Relaxed structures from a DFT study of an adlayer of EtCp on Al/Ru-terminated RuAl(110)

They can include metastable forms and reference structures, such as a clean host or a free molecule. Learned potentials proposed many of the starting structures, and made any amorphous part.

A slab (Al56C28H36Ru56), relaxed in rev-vdW-DF2 with the first 56 atoms held:
176
Lattice="14.6617 0 0 -4.8872 12.0953 0 0 0 27.5" pbc="T T F"
Al 3.665 0 6
Al 10.996 0 6
Ru 1.222 0.864 6
Ru 8.553 0.864 6
Al 6.109 1.728 6
Al 13.44 1.728 6
Ru 3.665 2.592 6
Ru 10.996 2.592 6
Al 1.222 3.456 6
Al 8.553 3.456 6
Ru -1.222 4.32 6
Ru 6.109 4.32 6
Al 3.665 5.184 6
Al 10.996 5.184 6
Ru 1.222 6.048 6
Ru 8.553 6.048 6
Al -1.222 6.912 6
Al 6.109 6.912 6
Ru 3.665 7.776 6
Ru 10.996 7.776 6
Al 1.222 8.639 6
Al 8.553 8.639 6
Ru -1.222 9.503 6
Ru 6.109 9.503 6
Al -3.665 10.367 6
Al 3.665 10.367 6
Ru 1.222 11.231 6
Ru 8.553 11.231 6
Al 0 0 8.116
Al 7.331 0 8.116
Ru 4.887 0.864 8.116
Ru 12.218 0.864 8.116
Al 2.444 1.728 8.116
Al 9.774 1.728 8.116
Ru 0 2.592 8.116
Ru 7.331 2.592 8.116
Al 4.887 3.456 8.116
Al 12.218 3.456 8.116
Ru 2.444 4.32 8.116
Ru 9.774 4.32 8.116
Al 0 5.184 8.116
Al 7.331 5.184 8.116
Ru -2.444 6.048 8.116
Ru 4.887 6.048 8.116
Al 2.444 6.912 8.116
Al 9.774 6.912 8.116
Ru 0 7.776 8.116
Ru 7.331 7.776 8.116
Al -2.444 8.639 8.116
Al 4.887 8.639 8.116
Ru 2.444 9.503 8.116
Ru 9.774 9.503 8.116
Al 0 10.367 8.116
Al 7.331 10.367 8.116
Ru -2.444 11.231 8.116
Ru 4.887 11.231 8.116
Al 3.665 0 10.244
Al 10.985 0.018 10.206
Ru 8.539 0.876 10.227
Ru 3.675 2.585 10.202
Ru 11.004 2.608 10.184
Al 8.528 3.457 10.229
Ru -1.188 4.297 10.235
Ru 6.093 4.331 10.226
Al 3.631 5.177 10.199
Al 11.033 5.195 10.209
Ru 1.192 6.065 10.223
Ru 8.562 6.056 10.22
Al -1.243 6.908 10.213
Al 6.135 6.929 10.23
Ru 3.664 7.758 10.198
Ru 10.97 7.787 10.173
Al 1.221 8.638 10.22
Ru -1.232 9.501 10.2
Ru 6.112 9.498 10.23
Al 3.659 10.341 10.217
Ru 1.241 11.244 10.162
Ru 8.53 11.241 10.195
Ru 1.241 0.853 10.275
Al 6.116 1.748 10.256
Al 13.469 1.731 10.253
Al 1.244 3.451 10.274
Al 8.538 8.647 10.269
Al -3.685 10.385 10.253
Al 0.039 10.435 12.127
Al -2.549 8.642 12.184
Al 2.44 12.048 12.249
Ru 12.177 0.87 12.322
Al 2.532 1.697 12.267
Al 9.791 1.756 12.263
Al 4.867 3.472 12.268
Al 12.258 3.465 12.296
Ru 9.85 4.325 12.264
Al 0.025 5.168 12.303
Al 7.341 5.178 12.26
Ru -2.406 6.065 12.327
Ru 4.846 6.056 12.272
Al 2.403 6.883 12.309
Al 9.797 6.912 12.251
Al 4.85 8.641 12.286
Ru 2.427 9.452 12.338
Al 7.318 10.385 12.273
Ru 4.874 11.224 12.276
Al 9.753 12.035 12.28
Ru 4.983 0.915 12.409
Ru 9.673 9.482 12.444
Ru 7.342 2.631 12.534
Ru 2.43 4.311 12.452
Ru -0.061 7.788 12.506
Ru -2.352 11.11 12.516
Ru 0.064 2.52 12.554
Ru 7.312 7.735 12.57
C 0.287 9.449 14.067
C -0.918 10.458 14.128
C -1.631 8.159 14.164
C -2.117 9.639 14.178
C 6.202 0.601 14.292
C 7.568 1.233 14.332
H 12.141 0.973 14.42
C 5.243 1.695 14.395
C 1.478 2.083 14.36
C 6.066 2.951 14.436
C 2.312 3.334 14.388
C -0.01 3.817 14.436
C 1.37 4.428 14.401
H 4.612 6.357 14.445
C 8.638 7.295 14.391
C 9.519 8.505 14.391
C 7.222 9.08 14.421
C 8.623 9.647 14.396
C -0.21 8.145 14.53
H 1.264 9.785 14.473
H 8.455 0.652 14.612
H -2.289 7.396 14.613
H 1.895 1.113 14.66
C 0.091 2.389 14.669
C 7.463 2.639 14.651
H 9.038 6.318 14.685
C 7.266 7.655 14.691
H 6.369 9.696 14.727
H 5.638 3.905 14.766
H -0.88 4.392 14.771
H -0.802 11.274 14.848
H -2.884 9.87 14.924
H 1.165 11.777 14.863
H 3.22 3.368 14.995
H 1.581 5.335 14.965
H 10.421 8.486 15.007
H 8.844 10.54 14.987
H 4.379 1.603 15.065
H 9.481 3.136 15.154
H 11.985 2.525 15.309
H 8.354 4.482 15.277
H 4.484 7.911 15.313
C 12.412 1.514 15.369
C 4.884 6.888 15.393
H 14.306 0.495 15.519
C 8.46 3.405 15.477
C 13.918 1.527 15.584
H 6.732 5.811 15.607
C 6.387 6.858 15.624
H 1.439 7.355 15.641
C 0.342 7.443 15.737
H -0.066 6.421 15.789
H 11.899 0.966 16.175
H 4.348 6.367 16.205
H -0.539 1.864 16.62
H 6.597 7.227 16.648
C 8.285 3.135 16.977
C -0.006 8.202 17.027
H 0.412 9.22 17.011
H -1.097 8.288 17.149
H 8.408 2.064 17.2
H 7.282 3.435 17.317
H 9.027 3.694 17.567
H 0.395 7.683 17.91

A slab (Al56C28H36Ru56), relaxed in rev-vdW-DF2 with the first 56 atoms held:
176
Lattice="14.6617 0 0 -4.8872 12.0953 0 0 0 27.5" pbc="T T F"
Al 3.665 0 6
Al 10.996 0 6
Ru 1.222 0.864 6
Ru 8.553 0.864 6
Al 6.109 1.728 6
Al 13.44 1.728 6
Ru 3.665 2.592 6
Ru 10.996 2.592 6
Al 1.222 3.456 6
Al 8.553 3.456 6
Ru -1.222 4.32 6
Ru 6.109 4.32 6
Al 3.665 5.184 6
Al 10.996 5.184 6
Ru 1.222 6.048 6
Ru 8.553 6.048 6
Al -1.222 6.912 6
Al 6.109 6.912 6
Ru 3.665 7.776 6
Ru 10.996 7.776 6
Al 1.222 8.639 6
Al 8.553 8.639 6
Ru -1.222 9.503 6
Ru 6.109 9.503 6
Al -3.665 10.367 6
Al 3.665 10.367 6
Ru 1.222 11.231 6
Ru 8.553 11.231 6
Al 0 0 8.116
Al 7.331 0 8.116
Ru 4.887 0.864 8.116
Ru 12.218 0.864 8.116
Al 2.444 1.728 8.116
Al 9.774 1.728 8.116
Ru 0 2.592 8.116
Ru 7.331 2.592 8.116
Al 4.887 3.456 8.116
Al 12.218 3.456 8.116
Ru 2.444 4.32 8.116
Ru 9.774 4.32 8.116
Al 0 5.184 8.116
Al 7.331 5.184 8.116
Ru -2.444 6.048 8.116
Ru 4.887 6.048 8.116
Al 2.444 6.912 8.116
Al 9.774 6.912 8.116
Ru 0 7.776 8.116
Ru 7.331 7.776 8.116
Al -2.444 8.639 8.116
Al 4.887 8.639 8.116
Ru 2.444 9.503 8.116
Ru 9.774 9.503 8.116
Al 0 10.367 8.116
Al 7.331 10.367 8.116
Ru -2.444 11.231 8.116
Ru 4.887 11.231 8.116
Al 8.559 3.469 10.149
Al 3.658 0.011 10.248
Ru 1.22 0.872 10.216
Ru 8.574 0.853 10.234
Al 6.109 1.711 10.188
Al 13.422 1.712 10.181
Ru 3.678 2.594 10.193
Ru 10.992 2.581 10.208
Al 1.243 3.48 10.187
Ru -1.236 4.315 10.248
Ru 6.096 4.323 10.238
Ru 1.211 6.053 10.198
Ru 8.541 6.053 10.196
Al 6.074 6.901 10.229
Ru 11.022 7.74 10.232
Ru 3.657 7.762 10.216
Al 8.593 8.643 10.194
Al 1.215 8.656 10.205
Ru -1.245 9.517 10.238
Ru 6.125 9.508 10.232
Ru 1.229 11.239 10.188
Ru 8.572 11.219 10.198
Al 3.644 5.176 10.281
Al 10.963 5.154 10.274
Al -1.24 6.883 10.251
Al -3.656 10.366 10.269
Al 3.689 10.368 10.255
Al 6.135 12.087 10.267
Al 14.641 0.023 12.242
Ru -0.001 2.623 12.23
Ru 7.369 2.62 12.22
Al 9.742 6.923 12.248
Ru 4.968 0.885 12.349
Al 9.823 1.684 12.285
Al 2.484 1.786 12.262
Al 4.864 3.45 12.259
Al 12.166 3.416 12.285
Al -0.012 5.239 12.3
Al 7.308 5.27 12.271
Al 2.427 6.917 12.251
Ru 0.021 7.8 12.29
Ru 7.359 7.826 12.26
Al -2.419 8.573 12.296
Al 4.848 8.633 12.254
Ru 2.378 9.521 12.327
Al -0.024 10.405 12.264
Al 7.425 10.396 12.26
Al 2.478 12.093 12.289
Ru 12.249 0.871 12.453
Ru 9.633 4.234 12.465
Ru 2.414 4.326 12.507
Ru 9.876 9.508 12.463
Ru -2.456 11.378 12.528
Ru 12.114 5.96 12.559
Ru 4.851 6.055 12.554
Ru 4.957 11.19 12.563
H 4.827 1.289 14.316
C -3.35 9.385 14.297
C 6.371 10.632 14.321
C 7.293 11.823 14.337
C 11.323 0.885 14.426
C 10.651 3.993 14.401
C 3.535 4.126 14.419
C 12.059 4.537 14.412
C 4.936 4.678 14.404
C 9.752 5.115 14.435
C 10.632 6.322 14.358
C 3.517 6.473 14.406
C -2.094 10.206 14.381
C 10.182 10.313 14.401
C -3.845 11.668 14.383
C 9.902 0.373 14.466
C 2.624 5.253 14.486
H 2.326 9.864 14.489
H 10.188 7.275 14.647
H 6.729 9.631 14.6
H 0.486 0.478 14.658
H 5.792 4.063 14.699
C 12.004 5.963 14.658
C 4.886 6.097 14.664
H 3.126 7.452 14.705
H -1.152 9.745 14.699
C 5.021 11.031 14.677
C -2.428 11.584 14.655
H 9.08 1.001 14.828
H 12.9 3.929 14.756
H 0.458 3.495 14.896
H -3.357 8.477 14.901
H 8.21 11.776 14.926
H 10.409 3.094 14.964
H 3.341 3.213 14.982
H 7.864 5.949 15.046
H 11.624 1.71 15.075
H 0.729 6.059 15.107
H 5.656 6.699 15.147
H 9.374 10.104 15.113
H -1.918 6.559 15.195
H 0.313 11.814 15.155
C 4.668 0.671 15.252
H 8.021 4.2 15.296
C 8.565 5.157 15.376
C 3.189 0.47 15.53
H 2.653 1.433 15.476
C 1.475 5.331 15.48
H 4.496 9.143 15.495
C 2.671 10.293 15.466
H 2.329 11.337 15.494
C 4.179 10.194 15.607
C 0.795 4.007 15.818
H 5.159 1.262 16.042
H 1.481 3.327 16.346
H 2.153 9.734 16.263
H 1.88 5.768 16.417
H -0.076 4.171 16.47
H 3.071 0.12 16.576
H 4.457 10.485 16.64
C 8.977 5.411 16.833
H 9.488 6.38 16.941
H 9.665 4.629 17.19
H 8.096 5.419 17.494

A slab (Al56C28H36Ru56), relaxed in rev-vdW-DF2 with the first 56 atoms held:
176
Lattice="14.6617 0 0 -4.8872 12.0953 0 0 0 27.5" pbc="T T F"
Al 3.665 0 6
Al 10.996 0 6
Ru 1.222 0.864 6
Ru 8.553 0.864 6
Al 6.109 1.728 6
Al 13.44 1.728 6
Ru 3.665 2.592 6
Ru 10.996 2.592 6
Al 1.222 3.456 6
Al 8.553 3.456 6
Ru -1.222 4.32 6
Ru 6.109 4.32 6
Al 3.665 5.184 6
Al 10.996 5.184 6
Ru 1.222 6.048 6
Ru 8.553 6.048 6
Al -1.222 6.912 6
Al 6.109 6.912 6
Ru 3.665 7.776 6
Ru 10.996 7.776 6
Al 1.222 8.639 6
Al 8.553 8.639 6
Ru -1.222 9.503 6
Ru 6.109 9.503 6
Al -3.665 10.367 6
Al 3.665 10.367 6
Ru 1.222 11.231 6
Ru 8.553 11.231 6
Al 0 0 8.116
Al 7.331 0 8.116
Ru 4.887 0.864 8.116
Ru 12.218 0.864 8.116
Al 2.444 1.728 8.116
Al 9.774 1.728 8.116
Ru 0 2.592 8.116
Ru 7.331 2.592 8.116
Al 4.887 3.456 8.116
Al 12.218 3.456 8.116
Ru 2.444 4.32 8.116
Ru 9.774 4.32 8.116
Al 0 5.184 8.116
Al 7.331 5.184 8.116
Ru -2.444 6.048 8.116
Ru 4.887 6.048 8.116
Al 2.444 6.912 8.116
Al 9.774 6.912 8.116
Ru 0 7.776 8.116
Ru 7.331 7.776 8.116
Al -2.444 8.639 8.116
Al 4.887 8.639 8.116
Ru 2.444 9.503 8.116
Ru 9.774 9.503 8.116
Al 0 10.367 8.116
Al 7.331 10.367 8.116
Ru -2.444 11.231 8.116
Ru 4.887 11.231 8.116
Al 10.988 0.021 10.206
Ru 8.54 0.877 10.23
Ru 3.677 2.579 10.203
Ru 11.002 2.609 10.186
Al 8.527 3.459 10.232
Ru -1.187 4.296 10.236
Ru 6.095 4.327 10.22
Al 3.628 5.17 10.188
Al 11.033 5.193 10.212
Ru 1.196 6.067 10.229
Ru 8.561 6.059 10.222
Al -1.24 6.905 10.213
Al 6.136 6.932 10.221
Ru 3.664 7.753 10.201
Ru 10.971 7.782 10.171
Al 1.223 8.638 10.221
Ru -1.23 9.5 10.198
Ru 6.107 9.503 10.229
Al 3.658 10.339 10.216
Ru 1.242 11.242 10.165
Ru 8.535 11.239 10.192
Al -1.224 12.09 10.245
Ru 1.241 0.854 10.276
Al 6.118 1.746 10.255
Al 13.469 1.731 10.255
Al 1.247 3.453 10.277
Al 8.539 8.65 10.266
Al -3.683 10.384 10.252
Al 0.037 10.427 12.136
Ru 4.831 6.047 12.246
Al -2.548 8.642 12.169
Ru 12.175 0.875 12.325
Al 2.531 1.697 12.269
Al 9.784 1.76 12.27
Al 4.865 3.465 12.265
Al 12.256 3.47 12.297
Ru 9.846 4.329 12.269
Al 0.027 5.165 12.303
Al 7.335 5.19 12.251
Ru -2.404 6.069 12.332
Al 2.401 6.888 12.336
Al 9.797 6.919 12.257
Al 4.843 8.631 12.299
Ru 2.432 9.453 12.337
Al 7.318 10.397 12.261
Ru 4.871 11.227 12.273
Al 9.749 12.035 12.282
Al 2.44 12.051 12.255
Ru 4.978 0.901 12.401
Ru 9.678 9.476 12.443
Ru 7.324 2.642 12.54
Ru 2.443 4.321 12.466
Ru -0.059 7.788 12.505
Ru 7.297 7.768 12.539
Ru -2.356 11.105 12.519
Ru 0.065 2.522 12.553
C -1.654 8.131 14.142
C 0.256 9.432 14.086
C -0.949 10.436 14.139
C -2.149 9.613 14.17
C 6.207 0.586 14.289
C 7.557 1.258 14.34
H 12.124 0.99 14.421
C 5.215 1.651 14.392
C 1.473 2.07 14.356
C 6.001 2.927 14.43
C 2.316 3.316 14.391
C -0.003 3.814 14.438
C 1.38 4.416 14.411
C 8.546 7.239 14.379
C 9.518 8.386 14.37
C 7.283 9.14 14.412
C 8.717 9.596 14.406
C -0.238 8.123 14.53
H 1.227 9.768 14.501
H 8.454 0.699 14.631
H -2.311 7.359 14.582
H 1.883 1.096 14.655
C 0.088 2.385 14.667
C 7.405 2.661 14.659
H 8.873 6.238 14.675
C 7.205 7.716 14.654
H 6.468 9.81 14.712
H 5.545 3.868 14.759
H -0.869 4.393 14.775
H -2.924 9.827 14.912
H -0.84 11.249 14.863
H 1.19 11.756 14.855
H 3.221 3.341 15.002
H 1.597 5.317 14.981
H 10.43 8.293 14.966
H 9.006 10.45 15.026
H 4.354 1.535 15.061
H 9.374 3.376 15.132
H 6.043 5.974 15.109
H 11.984 2.545 15.31
H 5.171 7.495 15.272
C 12.403 1.529 15.369
H 8.073 4.542 15.4
H 14.285 0.491 15.509
C 8.34 3.478 15.507
C 6.146 7.015 15.461
C 13.909 1.527 15.58
H 1.395 7.343 15.671
C 0.295 7.413 15.741
H -0.098 6.385 15.771
H 11.887 0.985 16.177
H -0.541 1.857 16.617
C 8.262 3.078 16.987
C 6.468 7.033 16.962
C -0.098 8.151 17.03
H 0.303 9.176 17.036
H 8.552 2.025 17.125
H -1.193 8.219 17.124
H 7.422 6.524 17.168
H 6.551 8.066 17.334
H 7.237 3.198 17.372
H 5.68 6.526 17.539
H 8.932 3.7 17.599
H 0.288 7.629 17.917

A slab (Al56C28H36Ru56), relaxed in rev-vdW-DF2 with the first 56 atoms held:
176
Lattice="14.6617 0 0 -4.8872 12.0953 0 0 0 27.5" pbc="T T F"
Al 3.665 0 6
Al 10.996 0 6
Ru 1.222 0.864 6
Ru 8.553 0.864 6
Al 6.109 1.728 6
Al 13.44 1.728 6
Ru 3.665 2.592 6
Ru 10.996 2.592 6
Al 1.222 3.456 6
Al 8.553 3.456 6
Ru -1.222 4.32 6
Ru 6.109 4.32 6
Al 3.665 5.184 6
Al 10.996 5.184 6
Ru 1.222 6.048 6
Ru 8.553 6.048 6
Al -1.222 6.912 6
Al 6.109 6.912 6
Ru 3.665 7.776 6
Ru 10.996 7.776 6
Al 1.222 8.639 6
Al 8.553 8.639 6
Ru -1.222 9.503 6
Ru 6.109 9.503 6
Al -3.665 10.367 6
Al 3.665 10.367 6
Ru 1.222 11.231 6
Ru 8.553 11.231 6
Al 0 0 8.116
Al 7.331 0 8.116
Ru 4.887 0.864 8.116
Ru 12.218 0.864 8.116
Al 2.444 1.728 8.116
Al 9.774 1.728 8.116
Ru 0 2.592 8.116
Ru 7.331 2.592 8.116
Al 4.887 3.456 8.116
Al 12.218 3.456 8.116
Ru 2.444 4.32 8.116
Ru 9.774 4.32 8.116
Al 0 5.184 8.116
Al 7.331 5.184 8.116
Ru -2.444 6.048 8.116
Ru 4.887 6.048 8.116
Al 2.444 6.912 8.116
Al 9.774 6.912 8.116
Ru 0 7.776 8.116
Ru 7.331 7.776 8.116
Al -2.444 8.639 8.116
Al 4.887 8.639 8.116
Ru 2.444 9.503 8.116
Ru 9.774 9.503 8.116
Al 0 10.367 8.116
Al 7.331 10.367 8.116
Ru -2.444 11.231 8.116
Ru 4.887 11.231 8.116
Al 10.989 0.021 10.206
Ru 8.54 0.877 10.229
Ru 3.677 2.58 10.203
Ru 11.002 2.609 10.186
Al 8.528 3.459 10.232
Ru -1.187 4.296 10.236
Ru 6.095 4.327 10.22
Al 3.629 5.171 10.188
Al 11.033 5.193 10.213
Ru 1.196 6.067 10.229
Ru 8.562 6.059 10.222
Al -1.24 6.905 10.213
Al 6.136 6.932 10.222
Ru 3.664 7.753 10.201
Ru 10.971 7.782 10.171
Al 1.224 8.638 10.222
Ru -1.23 9.499 10.198
Ru 6.107 9.502 10.229
Al 3.658 10.339 10.217
Ru 1.242 11.242 10.164
Ru 8.536 11.239 10.192
Al -1.223 12.09 10.245
Ru 1.241 0.854 10.275
Al 6.118 1.746 10.255
Al 13.469 1.73 10.255
Al 1.248 3.453 10.277
Al 8.539 8.65 10.266
Al -3.682 10.383 10.252
Al 0.038 10.428 12.134
Ru 4.831 6.047 12.247
Al -2.546 8.641 12.172
Ru 12.177 0.874 12.326
Al 2.533 1.697 12.268
Al 9.786 1.759 12.268
Al 4.866 3.465 12.265
Al 12.257 3.469 12.298
Ru 9.847 4.329 12.27
Al 0.027 5.165 12.303
Al 7.335 5.192 12.252
Ru -2.403 6.068 12.331
Al 2.401 6.888 12.335
Al 9.798 6.918 12.258
Al 4.843 8.63 12.3
Ru 2.431 9.453 12.339
Al 7.32 10.397 12.261
Ru 4.872 11.226 12.272
Al 9.75 12.034 12.281
Al 2.441 12.05 12.255
Ru 4.981 0.903 12.403
Ru 9.681 9.476 12.441
Ru 7.327 2.643 12.538
Ru 2.444 4.321 12.467
Ru -0.059 7.787 12.505
Ru 7.299 7.769 12.542
Ru -2.353 11.106 12.519
Ru 0.066 2.52 12.553
C -1.647 8.137 14.148
C 0.265 9.437 14.081
C -0.941 10.441 14.136
C -2.14 9.618 14.172
C 6.213 0.59 14.288
C 7.564 1.261 14.338
H 12.145 0.95 14.414
C 5.223 1.656 14.393
C 1.477 2.069 14.355
C 6.01 2.931 14.431
C 2.317 3.317 14.392
C -0.004 3.808 14.44
C 1.377 4.414 14.412
C 8.552 7.244 14.381
C 9.524 8.391 14.371
C 7.288 9.146 14.412
C 8.722 9.602 14.405
C -0.229 8.128 14.53
H 1.237 9.773 14.494
H 8.461 0.701 14.626
H -2.303 7.367 14.59
H 1.89 1.096 14.653
C 0.092 2.38 14.666
C 7.414 2.663 14.657
H 8.878 6.244 14.679
C 7.211 7.722 14.656
H 6.474 9.815 14.712
H 5.555 3.872 14.76
H -0.872 4.385 14.777
H -2.914 9.835 14.915
H -0.829 11.255 14.86
H 1.197 11.76 14.855
H 3.222 3.344 15.003
H 1.592 5.316 14.981
H 10.436 8.3 14.966
H 9.011 10.457 15.023
H 4.362 1.54 15.063
H 9.384 3.399 15.1
H 6.059 5.978 15.132
H 11.979 2.507 15.298
H 5.177 7.495 15.277
C 12.412 1.497 15.361
H 8.071 4.543 15.41
H 14.306 0.483 15.512
C 8.355 3.482 15.498
C 6.156 7.024 15.471
C 13.917 1.514 15.578
H 1.408 7.342 15.66
C 0.31 7.421 15.739
H -0.091 6.396 15.778
H 11.9 0.948 16.167
H -0.542 1.85 16.615
C 8.316 3.06 16.973
C 6.479 7.063 16.972
C -0.067 8.167 17.029
H 0.344 9.189 17.028
H 8.628 2.011 17.091
H -1.16 8.244 17.133
H 7.437 6.563 17.182
H 6.556 8.101 17.33
H 7.298 3.157 17.382
H 8.988 3.686 17.579
H 5.696 6.558 17.556
H 0.323 7.645 17.915

A slab (Al56C35H45Ru56), relaxed in rev-vdW-DF2 with the first 56 atoms held:
192
Lattice="14.6617 0 0 -4.8872 12.0953 0 0 0 27.5" pbc="T T F"
Al 3.665 0 6
Al 10.996 0 6
Ru 1.222 0.864 6
Ru 8.553 0.864 6
Al 6.109 1.728 6
Al 13.44 1.728 6
Ru 3.665 2.592 6
Ru 10.996 2.592 6
Al 1.222 3.456 6
Al 8.553 3.456 6
Ru -1.222 4.32 6
Ru 6.109 4.32 6
Al 3.665 5.184 6
Al 10.996 5.184 6
Ru 1.222 6.048 6
Ru 8.553 6.048 6
Al -1.222 6.912 6
Al 6.109 6.912 6
Ru 3.665 7.776 6
Ru 10.996 7.776 6
Al 1.222 8.639 6
Al 8.553 8.639 6
Ru -1.222 9.503 6
Ru 6.109 9.503 6
Al -3.665 10.367 6
Al 3.665 10.367 6
Ru 1.222 11.231 6
Ru 8.553 11.231 6
Al 0 0 8.116
Al 7.331 0 8.116
Ru 4.887 0.864 8.116
Ru 12.218 0.864 8.116
Al 2.444 1.728 8.116
Al 9.774 1.728 8.116
Ru 0 2.592 8.116
Ru 7.331 2.592 8.116
Al 4.887 3.456 8.116
Al 12.218 3.456 8.116
Ru 2.444 4.32 8.116
Ru 9.774 4.32 8.116
Al 0 5.184 8.116
Al 7.331 5.184 8.116
Ru -2.444 6.048 8.116
Ru 4.887 6.048 8.116
Al 2.444 6.912 8.116
Al 9.774 6.912 8.116
Ru 0 7.776 8.116
Ru 7.331 7.776 8.116
Al -2.444 8.639 8.116
Al 4.887 8.639 8.116
Ru 2.444 9.503 8.116
Ru 9.774 9.503 8.116
Al 0 10.367 8.116
Al 7.331 10.367 8.116
Ru -2.444 11.231 8.116
Ru 4.887 11.231 8.116
Ru 1.226 0.866 10.248
Ru 8.551 0.866 10.181
Ru 11 2.558 10.22
Al 1.23 3.451 10.247
Al 8.552 3.451 10.179
Ru -1.22 4.317 10.162
Ru 6.084 4.34 10.201
Al 10.997 5.173 10.162
Ru 1.229 6.039 10.212
Ru 8.549 6.039 10.199
Al -1.211 6.925 10.19
Ru 3.667 7.796 10.193
Ru 11.008 7.778 10.18
Al 1.21 8.649 10.184
Ru -1.23 9.528 10.229
Ru 6.111 9.478 10.242
Al -3.645 10.396 10.235
Al 3.668 10.382 10.192
Ru 1.206 11.261 10.226
Al 3.661 0.017 10.314
Al 13.423 1.697 10.257
Al 6.112 1.754 10.255
Ru 3.665 2.602 10.273
Al 3.643 5.195 10.283
Al 6.104 6.912 10.267
Al 8.539 8.607 10.257
Ru 8.56 11.209 10.262
Al 6.105 12.063 10.26
Al 12.263 3.41 12.22
Ru 9.831 4.324 12.244
Al 7.344 5.119 12.218
Al -0.046 5.188 12.204
Ru 12.199 6.014 12.233
Al 9.788 6.922 12.229
Al 7.36 0.007 12.253
Al -0.014 0.083 12.282
Al 2.478 1.682 12.302
Al 9.739 1.695 12.254
Al 4.852 3.585 12.277
Al 2.501 6.901 12.252
Ru 0.007 7.794 12.288
Al -2.424 8.607 12.25
Al 4.888 8.668 12.316
Ru 2.422 9.488 12.252
Al 7.359 10.289 12.279
Al -0.026 10.434 12.289
Ru -0.001 2.647 12.395
Ru 7.392 2.611 12.374
Ru 9.835 9.482 12.352
Ru 4.864 11.232 12.435
Ru 12.175 0.806 12.521
Ru 4.976 0.961 12.519
Ru 2.333 4.32 12.542
Ru 4.923 6.157 12.464
Ru 7.383 7.668 12.526
Ru -2.516 11.192 12.677
H -0.144 6.875 14.235
C 10.998 8.87 14.242
C 9.903 0.346 14.322
C 5.063 2.526 14.301
C 6.484 2.948 14.315
C -0.102 3.904 14.316
C 7.252 6.08 14.337
C 10.925 1.462 14.409
C 7.258 1.749 14.384
C 0.581 2.634 14.428
C 2.028 2.946 14.431
C 0.951 4.99 14.397
C 5.761 5.945 14.43
C -2.381 9.673 14.36
C 9.917 9.817 14.398
C -4.116 11.162 14.408
C 5.716 11.192 14.396
C 7.17 11.538 14.383
C 6.311 0.579 14.493
H 9.794 3.33 14.501
H 7.945 5.255 14.54
C 5.247 7.301 14.475
C 6.454 8.202 14.474
C 12.211 0.853 14.629
C 4.99 1.126 14.62
H 4.296 3.224 14.625
C 7.648 7.427 14.621
C 2.227 4.358 14.655
H 10.95 7.863 14.673
H -1.465 9.194 14.723
H 7.921 10.83 14.721
H 2.626 10.864 14.707
H 2.729 2.184 14.772
H -1.076 4.078 14.779
C -2.709 11.03 14.783
H -4.692 12.02 14.774
H 8.991 0.405 14.899
H 11.508 3.464 14.906
H 6.779 3.812 14.905
C 0.605 6.367 14.918
H 1.5 7.002 14.92
H 6.398 9.201 14.875
H 8.162 1.788 14.978
C 10.627 2.81 15.032
H 3.59 8.586 15.028
H 9.067 9.59 15.044
H 4.163 0.632 15.101
H 13.042 1.346 15.134
H 0.211 1.832 15.073
H 5.322 5.18 15.08
H 8.586 7.728 15.084
H 5.312 10.451 15.09
H 0.915 10.677 15.066
H 3.057 4.827 15.189
C 1.767 11.372 15.19
H 3.344 6.868 15.333
C 4.094 7.669 15.389
C -2.226 11.565 16.112
H 2.531 0.563 16.185
H -0.984 5.816 16.324
C -0.02 6.346 16.319
H -1.155 11.343 16.251
C 10.299 2.701 16.529
H 9.411 2.077 16.711
H -0.199 7.374 16.672
C 2.055 11.574 16.685
H 7.814 0.131 16.846
C 4.535 7.852 16.848
H 10.1 3.698 16.953
H 0.649 5.846 17.037
H 5.249 8.682 16.957
H 11.141 2.254 17.079
H 5.022 6.941 17.229
H -2.894 9.807 17.229
H 2.268 10.608 17.17
H -4.077 11.134 17.202
H 1.194 12.034 17.195
C -3.003 10.902 17.263
H 3.667 8.069 17.491
H -2.632 11.254 18.236
